gaseous WOF4 | PBE0-D3(BJ) | static dipole moment 0.40 D | energy of the highest occupied molecular orbital (HOMO) -11.69 eV | calculated ε$_{LUMO}$ − ε$_{HOMO}$ 7.70 eV | zero-point energy 34.0 kJ mol⁻¹ | S° at 298 K 340 J/(mol K)
hydroxyl-covered monoclinic HfO$_2$(-111) with OH densities of 2.3 nm⁻² (terminal) and 2.3 nm⁻² (bridging), N atom (bonded to H and 2 C; donating an H bond to O) of intact adsorbed pyrrole, 0.76 nm⁻² coverage | r2SCAN on r2SCAN+rVV10 geometries | Bader atomic charge q(N) in the electronic ground state -1.38 e | N Bader charge (core-hole state, incl. hole charge) -1.27 e | number of electrons gained by the adsorbate on core-hole formation from Bader analysis, which overestimates the charge transfer 0.15
gas-phase dissociative electron attachment e⁻ + PCl2(NEt2) → PCl2⁻ + NEt2 | ωB97M-V//ωB97X-D3(BJ) (remark: not checked against measurements) | thermodynamic energy threshold E$_{thr}$ at 0 K 1.49 eV
indium monophosphide (InP), rhodium at the indium position | DD-RSH-CAM (remark: a charge may not be stable) | zero-phonon line for electron capture in charge state +1 0.84 eV
pristine W(110), reaction SiH3(NiPr2) → SiH3* + NiPr2* (SiH3(NiPr2) = (diisopropylamino)silane) at a full inhibitor layer of butanethiol (bound by BuSH → C4H9* + S* + ½ H2; 2.7 per nm²), 1.48 nm² periodic slab model | r2SCAN+rVV10 (remark: an unconfirmed saddle; the inhibitors move aside, over an unknown barrier) | d$_{TS}$(Si–N), reacting atoms 2.56 Å | d$_{TS}$(Si–W), reacting atoms 2.43 Å | d$_{TS}$(N–W), reacting atoms 2.17 Å
a-In–Ga–Zn–O with cation ratio In:Ga:Zn = 3:1:1, O atom (bonded to 3 In and 1 Ga at 1.94 to 2.30 Å), defect-free, melt-quenched sample 2 | DFT-r2SCAN (remark: such values missed their lab check; a learned potential made the glass) | ¹⁷O quadrupole coupling C_Q (eQV_zz/h) 2.14 MHz | EFG asymmetry parameter η 0.81
gas-phase dissociative electron attachment e⁻ + SiH3(hmds) → SiH2(hmds) + H⁻, hmds: bis(trimethylsilyl)amido | ωB97M-V//ωB97X-D3(BJ) (remark: not checked against measurements) | thermodynamic energy threshold E$_{thr}$ at 0 K 3.12 eV
zinc monoxide (ZnO), phosphorus interstitial | DFT-HSE06 | P–O nearest-neighbour bond length for charge +1 1.59 Å
amorphous InGaZnO$_4$, O atom (bonded to 1 In and 3 Ga; 3.09 Å from the defect) at interstitial H (charge -1; as H on metal; nearest metals Ga at 1.6 Å, Zn at 1.8 Å, Zn at 2.9 Å, Ga at 3.1 Å and Zn at 3.5 Å) | DFT-r2SCAN (remark: not checked against measurements; a learned potential made the glass; usually not the lowest form at this charge; includes a lasting rearrangement of the glass; without the cell's charged background, about 0.2 eV higher per unit of positive charge; with the core hole its sign may differ) | initial-state oxygen 1s core-electron binding energy minus its mean value in the film without defects 0.29 eV | O 1s binding energy shift in the initial-state approximation, relative to the same atom without the defect 0.09 eV
gas-phase reaction AuMe3(OH2) → AuMe3 + H2O | ωB97M-V//PBE0-D3(BJ) (remark: this method missed its lab check) | bond dissociation enthalpy (BDE) at 298 K 65.1 kJ mol⁻¹ | ΔG (298 K, 1 bar) 24 kJ mol⁻¹ | ΔG (500 K, 1 bar) -4 kJ mol⁻¹ | ΔG (700 K, 1 bar) -30 kJ mol⁻¹
tetragonal zirconium(IV) oxide, cobalt interstitial | DD-RSH-CAM (remark: a lower state may be missing; less sure for a partly filled d or f shell; an unsure finite-size correction; a charge may not be stable; the carriers may be the host's own; this method missed its lab check) | E(7+/6+) - E$_{VBM}$ 1.31 eV | E$_{CBM}$ - E(7+/6+) 5.35 eV
a-In–Ga–Zn–O with cation ratio In:Ga:Zn = 1:1:2, Zn atom (bonded to 5 O; 3.52 Å from the defect) at interstitial H (charge -1; as H on metal; nearest metals Zn at 1.7 Å, In at 2.1 Å, Zn at 2.3 Å, Ga at 2.6 Å and In at 3.2 Å) | DFT-r2SCAN (remark: not checked against measurements; a learned potential made the glass; usually not the lowest form at this charge; without the cell's charged background, about 0.2 eV higher per unit of positive charge; with the core hole its sign may differ) | initial-state zinc 1s core-electron binding energy minus its mean value in the film without defects 0.00 eV | Zn 1s binding energy shift in the initial-state approximation, relative to the same atom without the defect -0.09 eV
SiF$_2$CH$_3$ adsorbate on Ni-terminated δ-Ni$_2$Si(100) (lattice axes b < a < c) | rev-vdW-DF2 | q$_{Bader}$(ads) 0.05 e | ΔΦ (after minus before adsorption) at one adsorbate per 1.05 nm² 0.09 eV | maximum harmonic vibrational wavenumber of the adsorbate 3042 1/cm
interstitial H in a stack of amorphous Al2O3 between Mo(110) electrodes with 6.2 more O per nm², 5.0 Å from the electrode's outer plane at interface 1, in the amorphous Al2O3, 8.9×10¹³ per cm² | DFT-HSE06 (remark: one site in one model) | number of electrons donated to the metal gate by the defect, Bader partitioning 0.32 | closest-neighbor bond length of the H atom, to O 0.970 Å | Q$_{Bader}$(H) 0.62 e
SiCl2N(CH3)2 adsorbed on Si-terminated ZrSi2(021) (axes c < a < b) | r2SCAN+rVV10//rev-vdW-DF2 (remark: the same calculation in rev-vdW-DF2 missed its lab check) | formation energy relative to CH$_4$(g), NH$_3$(g), SiH$_4$(g), HCl(g) and H$_2$(g) -1.44 eV
4H-carborundum (#186), cobalt at the silicon position, 4H, hexagonal silicon site, +1 charge state, defect density 1e20 cm⁻³, electron-phonon scattering neglected | HSE06 (partly with r2SCAN force constants) + T-matrix and Boltzmann transport (remark: the same calculation in r2SCAN missed its lab check on dopants that give free carriers; the defect's scattering is probably a little low; from a small supercell, whose images affect the defect strongly) | lattice thermal conductivity perpendicular to the c axis at 300 K 262 W/(m K) | phonon thermal conductivity parallel to the c-axis at T = 300 K 231 W/(m K)
zirconium trialuminide (ZrAl$_3$) (#139), (112) slab, outer planes as cut: Al2/AlZr/Al2/AlZr at depths of 0.0/0.7/1.3/2.0 Å, axes: 4.0 × 4.0 × 17.3 Å | r2SCAN+rVV10//rev-vdW-DF2 (remark: not checked against measurements) | work function 4.3 eV [measured: ZrAl3 (phase not stated): work function = 3.31 eV (1400 K, approximate)]
the gas-phase dissociative electron attachment e⁻ + Ru(CO)3(NH3) → Ru(CO)3⁻ + NH3 | ωB97M-V//ωB97X-D3(BJ) (remark: not checked against measurements) | thermodynamic energy threshold E$_{thr}$ at 0 K -0.20 eV
clean Si(001)-2×1 with rebonded SB steps, reaction H2O(g) → OH* + H* (dissociative adsorption) at the two atoms of the upper terrace's last dimer (bare Si and bare Si), 4.73 nm² cell | transition-state theory on RPBE//r2SCAN+rVV10 (remark: r2SCAN+rVV10 missed its lab check on barriers; the steps were kept buckled, though a level form with spins is lower in some methods) | log10 k$_{ads}$→TS (k in s⁻¹) at 1000 °C 11.4
nickel disilicide (NiSi$_2$) (#225), suspended (111)-oriented film, 1.24 nm in thickness,, 12 atomic layers, Si termination top and bottom, bulk-truncated d$_{12}$(Si–Ni) = 0.78 Å, ordered H adatoms (8 nm⁻²) on the top face only | PBEsol on rescaled r2SCAN geometries | N(E$_F$) per atom of the conductor 0.297 states/(eV atom)
clean Si-Co-Si trilayer-terminated CoSi$_2$(111), C atom (bonded to H, 2 C and Hf; one of 5 alike) of intact adsorbed HfCp(NMe2)3, 0.91 nm⁻² coverage | PBEsol ΔSCF on r2SCAN+rVV10 geometries (remark: its lab check passed, but had no case like this; the hole is probably overscreened in this small cell; a charge-transfer final state, so the main line may lie higher) | C 1s core-level binding energy (CLBE, Fermi-level reference, aligned to one measured peak) 285.22 eV
SiI4 adsorbed on a free monolayer of MoS2, coverage 0.72 per nm², intact | r2SCAN+rVV10 (remark: not checked against measurements) | adsorption energy (negative if bound) -0.55 eV
antipolar Pbca phase of ZrO$_2$ with 6.25% Si substitution on the cation sublattice, on a (001) polar-phase template at -3% epitaxial strain, in its own energetically favored orientation, one Zr$_{30}$Si$_2$O$_{64}$ quasirandom configuration | r2SCAN+rVV10 | mean Si charge state from Bader partitioning, positive for electron loss 3.28 e | mean Zr charge state from Bader partitioning, positive for electron loss 2.69 e | mean O charge state from Bader partitioning, positive for electron loss -1.36 e
gas-phase dissociative electron attachment e⁻ + SiMe3(CH2Ph) → SiMe3 + CH2Ph⁻ | ωB97M-V//ωB97X-D3(BJ) (remark: not checked against measurements) | thermodynamic energy threshold E$_{thr}$ at 0 K 2.67 eV